Calculated properties

When InSiS<sub>3</sub> in R-3, rhombohedral is calculated with hybrid DFT (HSE06), the calculated electronic band gap is 2.2 eV.
When Nb<sub>4</sub>Zr<sub>4</sub>CuLi<sub>11</sub>Te<sub>8</sub>O<sub>48</sub> in P1, triclinic is calculated with r2SCANh, the calculated electronic band gap is 1.7 eV.
When Sn<sub>8</sub>In<sub>32</sub>GeS<sub>31</sub> in R3, rhombohedral is calculated with HSEsol, the calculated electronic band gap is 1.8 eV.
We ran DFT (r2SCAN) on CsSbSe<sub>2</sub> in P2<sub>1</sub>/c, monoclinic and found that its calculated electronic band gap is 1.9 eV.